First-principles data

Calculations on K2PbF6 (P-3m1) with r²SCAN+rVV10 yield a mean electron effective mass of 0.95 electron masses.
Calculations on Pt2I3Cl (P21/c) with hybrid DFT (HSE06) yield a calculated band gap of 2.2 eV.
With DFT (PBE), we obtain for Hg5In5As6Se4 (C2, no. 5) a formation energy of -0.2 eV per atom.
With hybrid DFT (HSE06), we obtain for BaBiO2Br (P4/nmm, no. 129) a calculated band gap of 2.6 eV.
Calculations on GaAsO4 (P-421m) with r²SCAN+rVV10 yield a calculated band gap of 1.6 eV.
Calculations on the (112) surface of Cu-Zn compound CuZn (P4/nmm, no. 129) with learned potential, on a structure that it relaxed and DFT didn't yield an adsorption energy of H by a learned potential, on a structure that it relaxed and DFT didn't of -0.26 eV, an adsorption energy of CH3 by a learned potential, on a structure that it relaxed and DFT didn't of 0.95 eV and an adsorption energy of H less that of CH3 by a learned potential, on a structure that it relaxed and DFT didn't of -1.21 eV.
With optB86b-vdW, we obtain for Tl3GaS3 (thallium gallium sulfide) (C2/c, no. 15) a volume of 26 Å³ per atom.
With VASP (PBE), we obtain for ⅔ H + ⅓ Br on Ge(111) at −1.5% strain a grafting energy of -0.251 eV per site, an ionisation potential of 4.84 eV and an electron affinity of 4.76 eV.